Calculated properties

[PBEsol] Ag5HfMg4 (P4/mmm), (110) slab, 9.0 Å film: work function = 4.02 eV
[PET-MAD-S 1.6 (machine-learned potential)] CuIr2Sc3 (Cmmm), neutral vacant Sc site (14-fold site), 24-atom cell, from the pure elements: defect formation energy = 3.73 eV